Relaxed structures from a DFT study of Si on Hf's site next to Si on Hf's site in HfO2 (P21/c)

They can include metastable forms, forms that only their symmetry keeps from distorting, and reference structures, such as a clean host or a free molecule. Many lattices were held, and may come from another functional. Learned potentials proposed many of the starting structures, and made any amorphous part.

A supercell with the defect (46 Hf, 96 O and 2 Si atoms, charge +1, net moment 1 μB), relaxed in r2SCAN:
144
Lattice="-4.2489 10.3633 -5.2169 4.2489 10.3633 5.2169 11.0918 -5.1816 -5.2374" pbc="T T T"
O 7.188 4.374 -9.804
O 6.006 6.573 -7.859
O 6.684 9.054 -7.74
O 6.667 3.088 -7.352
O 8.311 5.833 -7.318
O 8.331 0.98 -6.999
O 3.359 5.999 -6.965
O 8.507 11.251 -7.03
Hf 5.103 10.148 -6.762
Hf 5.115 4.965 -6.698
Hf 7.242 7.52 -6.385
Hf 2.214 7.554 -6.31
Si 7.566 2.222 -6.122
O 8.899 3.379 -6.058
O 9.034 8.569 -6.124
O 8.931 -1.621 -6.007
O 3.886 3.479 -6
O -1.176 8.646 -6.021
O 3.908 8.663 -6.021
O 10.683 -3.693 -5.554
O 5.995 1.337 -5.512
O 10.831 6.413 -5.391
O 0.623 11.617 -5.354
O 5.781 11.634 -5.357
O 10.908 11.717 -5.387
O 10.83 1.276 -5.348
O 0.628 6.429 -5.339
O 5.719 6.478 -5.297
O 6.188 4.017 -5.05
O 1.133 9.099 -5.107
O 6.242 9.096 -5.137
O 8.102 6.796 -4.571
O 8.072 1.749 -4.519
O 2.927 6.904 -4.395
O -2.269 11.888 -4.444
O 2.951 12.057 -4.44
O 8.075 12.133 -4.42
Hf 4.701 2.828 -4.176
Hf -0.396 7.935 -4.158
Hf 9.743 7.977 -4.19
Hf 9.794 -2.423 -4.136
Hf 9.794 2.817 -4.109
Hf 4.658 7.992 -4.128
Hf -0.475 13.147 -4.136
Hf 4.673 13.166 -4.148
Hf 9.819 13.209 -4.1
Hf 6.903 0.2 -3.738
Hf 11.972 0.214 -3.719
Hf 1.771 5.378 -3.69
Hf 6.87 5.414 -3.694
Hf 11.968 5.413 -3.72
Si -2.826 10.51 -3.717
Hf 1.755 10.58 -3.704
Hf 6.881 10.592 -3.723
Hf 11.972 10.607 -3.733
Hf 6.912 15.758 -3.68
O -1.533 9.525 -3.481
O 8.614 -0.854 -3.427
O 3.461 4.254 -3.383
O 8.597 4.293 -3.405
O 8.563 9.448 -3.445
O 3.455 9.486 -3.399
O 3.479 14.645 -3.411
O 8.683 14.68 -3.348
O 10.22 11.534 -2.947
O 5.333 1.31 -2.801
O 10.395 6.522 -2.765
O 10.437 1.357 -2.73
O 0.191 6.5 -2.719
O 5.292 6.509 -2.707
O 0.136 11.663 -2.725
O 5.303 11.684 -2.745
O 5.332 16.863 -2.731
O 5.807 -1.338 -2.513
O 5.791 3.839 -2.474
O 0.621 3.855 -2.498
O 10.941 3.866 -2.495
O 0.643 9.013 -2.467
O 5.783 9.034 -2.503
O 10.89 9.032 -2.522
O 0.667 14.186 -2.518
O 5.806 14.192 -2.51
O 7.659 0.912 -1.867
O 2.517 0.895 -1.84
O 2.496 6.025 -1.792
O 7.642 6.09 -1.828
O 12.691 6.081 -1.846
O 2.489 11.246 -1.816
O 7.627 11.23 -1.841
O 2.536 16.408 -1.841
Hf 4.231 -0.216 -1.553
Hf 4.213 4.93 -1.507
Hf -0.938 4.98 -1.488
Hf 9.346 4.978 -1.529
Hf -0.917 10.087 -1.504
Hf 4.217 10.147 -1.525
Hf 9.345 10.149 -1.534
Hf -0.896 15.325 -1.54
Hf 4.258 15.301 -1.542
Hf 1.267 2.37 -1.13
Hf 6.458 2.364 -1.108
Hf 11.612 2.403 -1.079
Hf 1.337 7.532 -1.083
Hf 6.427 7.553 -1.085
Hf 11.531 7.584 -1.101
Hf 1.311 12.732 -1.103
Hf 6.456 12.717 -1.097
Hf 1.414 17.871 -1.133
O 8.162 3.481 -0.798
O 13.406 3.506 -0.76
O 3.031 8.65 -0.786
O 8.137 8.659 -0.8
O 3.019 13.851 -0.798
O 2.999 3.438 -0.748
O 4.863 6.417 -0.113
O 9.983 6.446 -0.125
O 4.872 11.629 -0.133
O 5.334 3.889 0.12
O 10.512 3.937 0.111
O 0.242 3.965 0.1
O 0.177 9.102 0.108
O 5.34 9.095 0.145
O 10.43 9.128 0.106
O 0.207 14.328 0.099
O 5.354 14.279 0.11
O 7.255 12.012 0.744
O 2.058 6.917 0.82
O 7.188 6.875 0.789
O 12.278 6.911 0.799
O 2.034 12.116 0.8
O 2.099 17.274 0.793
Hf 3.774 8.004 1.121
Hf 8.901 7.973 1.075
Hf 3.765 13.196 1.074
Hf 6.005 5.374 1.49
Hf 6.028 10.589 1.507
O 2.597 4.283 1.8
O 7.706 9.447 1.821
O 2.61 9.53 1.812
O 2.572 14.709 1.841
O 4.459 11.7 2.426
O 4.462 6.496 2.473
O 4.897 9.042 2.847
Hf 3.34 10.266 3.711

A supercell with the defect (30 Hf, 64 O and 2 Si atoms, charge +1, net moment 1 μB), relaxed in r2SCAN:
96
Lattice="1.7293 0 -10.4475 9.3624 0 5.2101 -5.1136 -10.3633 0.0068" pbc="T T T"
O 2.064 -0.805 -9.78
O -1.4 -8.838 -9.67
Hf 0.457 -2.332 -9.304
Si -1.96 -10.215 -8.936
O 4.445 -0.842 -8.701
O -0.811 -6.105 -8.639
O 0.86 -4.023 -8.171
O 0.977 -9.058 -7.944
O 1.525 -6.539 -7.748
O -1.917 -9.712 -7.303
O 1.547 -2.088 -7.326
O 3.234 -4.194 -7.013
Hf -0.033 -5.414 -6.755
Hf 5.044 -5.377 -6.722
Hf 5.071 -0.269 -6.722
Hf 2.158 -7.981 -6.309
Hf 7.367 -2.803 -6.304
O -1.214 -6.982 -6.093
Si 2.456 -2.978 -6.119
O 3.804 -6.799 -6.007
O 3.791 -1.799 -6.044
O 5.57 -8.87 -5.54
O 0.911 -3.879 -5.529
O 0.594 -9.145 -5.359
O 5.761 -3.886 -5.363
O 1.034 -6.448 -5.112
O 6.212 -6.389 -5.138
O 6.194 -1.255 -5.109
O 1.041 -1.175 -4.986
O -2.124 -8.78 -4.577
O 2.979 -3.455 -4.526
O 2.896 -8.644 -4.417
O 8.071 -3.418 -4.425
Hf -0.493 -7.601 -4.173
Hf 4.674 -7.61 -4.136
Hf 4.691 -2.364 -4.115
Hf -0.458 -2.321 -4.11
Hf 1.776 -4.996 -3.77
Hf 1.792 -10.154 -3.66
Hf -3.348 -10.126 -3.682
Hf 6.879 -4.953 -3.728
O -1.679 -6.136 -3.39
O 3.477 -6.064 -3.421
O 3.47 -0.911 -3.389
O 8.664 -0.883 -3.33
O 0.235 -3.873 -2.826
O 0.215 -9.039 -2.74
O 5.313 -3.848 -2.746
O 5.132 -8.986 -2.646
O 0.678 -6.515 -2.505
O 5.813 -6.505 -2.535
O 5.81 -1.339 -2.494
O 0.642 -1.31 -2.325
O 2.569 -4.268 -1.905
O -2.568 -9.426 -1.836
O 7.622 -4.325 -1.816
O 2.487 -9.537 -1.738
Hf 4.252 -5.422 -1.564
Hf -0.884 -5.415 -1.539
Hf 4.229 -0.208 -1.534
Hf 9.36 -0.219 -1.466
Hf 6.377 -8.039 -1.178
Hf 1.424 -2.854 -1.151
Hf 1.329 -7.986 -1.093
Hf 6.47 -2.815 -1.086
O -2.108 -6.888 -0.75
O 3.013 -6.852 -0.791
O 3.063 -1.699 -0.791
O 8.137 -1.707 -0.763
O -0.178 -3.83 -0.181
O -0.251 -9.093 -0.111
O 4.846 -9.061 -0.092
O 4.883 -3.933 -0.123
O 5.373 -6.455 0.075
O 0.21 -6.407 0.113
O 5.378 -1.263 0.125
O 2.043 -8.605 0.826
O 2.108 -3.464 0.77
O 7.233 -3.513 0.78
Hf -1.333 -7.564 1.087
Hf 3.775 -7.529 1.077
Hf 3.851 -2.422 1.066
Hf 0.875 -10.133 1.523
Hf 6.01 -4.98 1.509
Hf 0.894 -4.937 1.494
O 2.583 -6.005 1.843
O 7.711 -0.857 1.84
O 4.456 -9.016 2.455
O 4.464 -3.85 2.499
O 4.883 -6.495 2.712
O 4.912 -1.335 2.765
O 1.585 -9.473 3.399
O 6.797 -4.281 3.386
Hf 8.448 -0.099 3.725
Hf 5.519 -7.979 4.097
O 7.403 -1.665 4.494

A supercell with the defect (30 Hf, 64 O and 2 Si atoms, charge +1, net moment 1 μB), relaxed in HSE06:
96
Lattice="1.7293 0 -10.4475 9.3624 0 5.2101 -5.1136 -10.3633 0.0068" pbc="T T T"
O -1.394 -8.852 -9.682
O 2.056 -0.8 -9.745
Hf 0.451 -2.33 -9.305
Si -1.956 -10.216 -8.93
O 4.442 -0.851 -8.69
O -0.817 -6.118 -8.626
O 0.89 -4.005 -8.165
O 0.984 -9.059 -7.952
O 1.515 -6.537 -7.741
O -1.905 -9.699 -7.308
O 1.57 -2.135 -7.323
O 3.263 -4.206 -7.021
Hf -0.029 -5.41 -6.761
Hf 5.05 -5.389 -6.72
Hf 5.068 -0.273 -6.722
Hf 2.162 -7.979 -6.307
Hf 7.37 -2.805 -6.306
O -1.222 -6.961 -6.076
Si 2.479 -3.014 -6.117
O 3.801 -6.796 -5.993
O 3.786 -1.806 -6.033
O 5.575 -8.869 -5.549
O 0.946 -3.897 -5.532
O 0.601 -9.144 -5.367
O 5.779 -3.889 -5.371
O 1.026 -6.454 -5.105
O 6.205 -6.394 -5.13
O 6.183 -1.255 -5.102
O 1.004 -1.151 -4.977
O -2.119 -8.787 -4.59
O 3.003 -3.481 -4.531
O 2.906 -8.664 -4.431
O 8.083 -3.427 -4.441
Hf -0.502 -7.598 -4.177
Hf 4.673 -7.615 -4.137
Hf 4.69 -2.366 -4.114
Hf 1.779 -5.001 -3.769
Hf 1.789 -10.153 -3.663
Hf -3.343 -10.122 -3.686
Hf 6.888 -4.954 -3.728
O -1.686 -6.143 -3.376
O 3.468 -6.085 -3.405
O 3.462 -0.922 -3.38
O 8.661 -0.893 -3.304
O 0.248 -3.869 -2.835
O 5.327 -3.85 -2.754
O 0.224 -9.038 -2.75
O 5.134 -8.98 -2.639
O 0.665 -6.509 -2.495
O 5.806 -6.501 -2.53
O 5.799 -1.336 -2.489
O 0.628 -1.311 -2.313
O -2.561 -9.416 -1.851
O 2.58 -4.259 -1.923
O 7.639 -4.306 -1.833
O 2.481 -9.52 -1.748
Hf 4.248 -5.423 -1.567
Hf -0.892 -5.414 -1.537
Hf 4.222 -0.209 -1.536
Hf 9.328 -0.191 -1.454
Hf 6.378 -8.032 -1.178
Hf 1.431 -2.86 -1.16
Hf 1.325 -7.977 -1.089
Hf 6.476 -2.817 -1.088
O 3.002 -6.838 -0.775
O 3.056 -1.691 -0.783
O -2.114 -6.88 -0.738
O 8.122 -1.69 -0.745
O -0.165 -3.826 -0.19
O -0.245 -9.088 -0.119
O 4.852 -9.042 -0.095
O 4.895 -3.927 -0.132
O 0.198 -6.403 0.122
O 5.36 -6.449 0.08
O 5.366 -1.261 0.13
O 2.049 -8.617 0.812
O 2.121 -3.481 0.751
O 7.242 -3.524 0.764
Hf -1.339 -7.56 1.089
Hf 3.77 -7.526 1.077
Hf 3.849 -2.423 1.061
Hf 8.893 -2.308 1.108
Hf 0.871 -10.128 1.521
Hf 6.016 -4.976 1.505
Hf 0.901 -4.933 1.494
O 2.577 -6.018 1.856
O 7.695 -0.865 1.856
O 4.464 -9.018 2.449
O 4.477 -3.852 2.487
O 4.879 -6.498 2.717
O 4.902 -1.335 2.774
O 1.588 -9.457 3.382
O 6.806 -4.267 3.371
Hf 8.438 -0.093 3.719
Hf 5.522 -7.983 4.096
O 7.396 -1.647 4.51

A supercell with the defect (30 Hf, 64 O and 2 Si atoms, charge +1, net moment 1 μB), relaxed in PBEsol:
96
Lattice="1.7293 0 -10.4475 9.3624 0 5.2101 -5.1136 -10.3633 0.0068" pbc="T T T"
O 2.047 -0.807 -9.806
O -1.402 -8.822 -9.669
Hf 0.457 -2.336 -9.299
Si -1.986 -10.202 -8.931
O 4.431 -0.843 -8.7
O -0.811 -6.101 -8.641
O 0.847 -4.043 -8.18
O 0.983 -9.06 -7.942
O 1.524 -6.547 -7.75
O -1.902 -9.7 -7.285
O 1.519 -2.046 -7.334
O 3.222 -4.18 -7.018
Hf -0.03 -5.419 -6.758
Hf 5.036 -5.375 -6.721
Hf 5.076 -0.27 -6.722
Hf 2.158 -7.988 -6.309
Hf 7.364 -2.807 -6.306
O -1.214 -6.984 -6.092
Si 2.428 -2.947 -6.114
O 3.801 -6.799 -6.005
O 3.795 -1.788 -6.041
O 5.571 -8.867 -5.543
O 0.902 -3.876 -5.532
O 0.598 -9.144 -5.352
O 5.758 -3.884 -5.359
O 1.036 -6.444 -5.115
O 6.209 -6.385 -5.14
O 6.197 -1.255 -5.111
O 1.069 -1.199 -4.993
O -2.125 -8.77 -4.567
O 2.973 -3.445 -4.517
O 2.902 -8.64 -4.416
O 8.068 -3.42 -4.425
Hf -0.488 -7.595 -4.169
Hf 4.681 -7.607 -4.136
Hf 4.694 -2.358 -4.115
Hf -0.456 -2.317 -4.105
Hf 1.778 -4.992 -3.771
Hf -3.347 -10.125 -3.683
Hf 1.792 -10.149 -3.66
Hf 6.871 -4.946 -3.728
O -1.68 -6.132 -3.391
O 3.48 -6.062 -3.422
O 3.475 -0.903 -3.389
O 8.654 -0.887 -3.337
O 0.236 -3.875 -2.822
O 0.217 -9.039 -2.735
O 5.162 -9.007 -2.664
O 5.311 -3.846 -2.742
O 0.678 -6.519 -2.51
O 5.812 -6.512 -2.535
O 5.811 -1.34 -2.493
O 0.644 -1.314 -2.336
O 2.568 -4.277 -1.903
O -2.571 -9.433 -1.831
O 7.619 -4.328 -1.814
O 2.502 -9.537 -1.746
Hf 4.255 -5.427 -1.561
Hf -0.882 -5.424 -1.539
Hf 4.232 -0.214 -1.532
Hf 9.382 -0.242 -1.477
Hf 6.378 -8.043 -1.173
Hf 1.422 -2.861 -1.152
Hf 1.333 -7.997 -1.096
Hf 6.468 -2.819 -1.084
O -2.107 -6.891 -0.751
O 3.016 -6.858 -0.792
O 3.063 -1.706 -0.794
O 8.139 -1.703 -0.757
O -0.18 -3.838 -0.18
O -0.249 -9.094 -0.109
O 4.85 -9.077 -0.095
O 4.884 -3.934 -0.119
O 5.372 -6.458 0.077
O 0.211 -6.411 0.111
O 5.377 -1.262 0.123
O 2.047 -8.608 0.824
O 2.107 -3.463 0.767
O 7.232 -3.507 0.785
Hf -1.326 -7.564 1.086
Hf 3.776 -7.526 1.079
Hf 3.849 -2.415 1.067
Hf 0.877 -10.13 1.524
Hf 6.006 -4.974 1.511
Hf 0.887 -4.932 1.494
O 2.578 -6.007 1.845
O 7.715 -0.855 1.844
O 4.458 -9.015 2.454
O 4.461 -3.847 2.502
O 4.877 -6.491 2.712
O 4.908 -1.337 2.758
O 1.591 -9.478 3.402
O 6.795 -4.286 3.387
Hf 8.455 -0.109 3.734
Hf 5.517 -7.98 4.093
O 7.401 -1.675 4.491

A supercell with the defect (30 Hf, 64 O and 2 Si atoms, charge +1, net moment 1 μB), relaxed in RPBE:
96
Lattice="1.7293 0 -10.4475 9.3624 0 5.2101 -5.1136 -10.3633 0.0068" pbc="T T T"
O 2.07 -0.815 -9.837
O -1.424 -8.804 -9.641
Hf 0.46 -2.339 -9.309
Si -1.991 -10.204 -8.935
O -0.8 -6.083 -8.66
O 0.822 -4.04 -8.167
O 0.969 -9.056 -7.933
O 1.537 -6.544 -7.752
O 1.534 -2.036 -7.362
O -1.93 -9.737 -7.277
O 3.189 -4.177 -6.978
Hf -0.035 -5.417 -6.747
Hf 5.025 -5.36 -6.718
Hf 5.07 -0.268 -6.723
Hf 2.155 -7.988 -6.309
Hf 7.363 -2.802 -6.304
O -1.191 -7.023 -6.123
Si 2.403 -2.909 -6.09
O 3.796 -1.79 -6.051
O 3.808 -6.812 -6.03
O 5.563 -8.876 -5.533
O 0.862 -3.854 -5.515
O 5.738 -3.883 -5.35
O 0.585 -9.151 -5.344
O 1.045 -6.437 -5.117
O 6.22 -6.381 -5.145
O 6.213 -1.255 -5.118
O 1.141 -1.237 -5.027
O -2.133 -8.764 -4.551
O 2.943 -3.413 -4.489
O 2.88 -8.609 -4.388
O 8.049 -3.397 -4.399
Hf -0.484 -7.604 -4.166
Hf 4.68 -7.609 -4.137
Hf 4.695 -2.36 -4.115
Hf -0.434 -2.337 -4.123
Hf 1.777 -4.992 -3.763
Hf 1.793 -10.153 -3.659
Hf -3.348 -10.141 -3.683
Hf 6.867 -4.949 -3.725
O -1.665 -6.119 -3.413
O 3.501 -6.029 -3.446
O 3.494 -0.883 -3.405
O 8.672 -0.861 -3.374
O 0.219 -3.876 -2.808
O 0.206 -9.038 -2.725
O 5.16 -9.017 -2.678
O 5.296 -3.843 -2.73
O 0.697 -6.523 -2.512
O 5.823 -6.52 -2.538
O 5.83 -1.342 -2.497
O 0.668 -1.314 -2.355
O 2.547 -4.296 -1.865
O -2.582 -9.447 -1.813
O 7.593 -4.361 -1.778
O 2.496 -9.558 -1.723
Hf 4.26 -5.422 -1.556
Hf -0.875 -5.42 -1.536
Hf 4.236 -0.209 -1.529
Hf 9.402 -0.248 -1.495
Hf 6.383 -8.048 -1.176
Hf 1.337 -7.997 -1.092
Hf 1.414 -2.85 -1.138
Hf 6.469 -2.813 -1.079
O -2.094 -6.907 -0.769
O 3.035 -6.879 -0.812
O 3.081 -1.725 -0.814
O 8.168 -1.729 -0.79
O -0.196 -3.838 -0.169
O -0.259 -9.099 -0.099
O 4.838 -9.099 -0.092
O 4.872 -3.941 -0.107
O 5.393 -6.465 0.074
O 0.226 -6.407 0.109
O 5.395 -1.264 0.12
O 7.224 -3.489 0.812
O 2.082 -3.43 0.803
O 2.03 -8.582 0.857
Hf -1.326 -7.569 1.089
Hf 3.778 -7.528 1.082
Hf 3.848 -2.418 1.072
Hf 0.885 -10.14 1.528
Hf 6.006 -4.981 1.517
Hf 0.88 -4.929 1.509
O 2.712 -0.822 1.724
O 2.592 -5.98 1.824
O 7.746 -0.836 1.807
O 4.449 -9.015 2.457
O 4.446 -3.844 2.514
O 4.887 -6.49 2.709
O 4.92 -1.337 2.752
O 1.575 -9.51 3.434
O 6.78 -4.309 3.415
Hf 8.465 -0.112 3.73
Hf 5.516 -7.975 4.095
O 7.42 -1.701 4.457
